Simulation summary

monoclinic Zn2ZrTi2SnO10 [Cm]
functional: OFR2
remark: doubtful: it includes the strain energy of another functional's geometry
energy of mixing from Zn2ZrTi3O10 and Zn2ZrSn3O10 in the Cm structure: 20.39 meV/atom